## In3Na(221) slab (space group Pm-3m)
r²SCAN results
surface energy σ: 0.44 J/m^2

## BiInO3 (bismuth indate) (space group P-1), (100) slab
r²SCAN results
surface energy σ: 0.79 J/m^2